Computed values

c-In2O3, Zn_In defect, In(C2) site, +3 charge state, 2 unpaired electrons | DFT-HSE06 (remark: rough, as an atom is too loosely held to be harmonic) | spring constant along the Zn–O axis for each of the 2 nearest O atoms: 7.6 eV/Å² | radial force constant per pair for the 3rd to 4th shortest Zn–O distances: 5.0 eV/Å² | Zn–O stretching force constant for the 5th to 6th nearest O atoms: 0.6 eV/Å²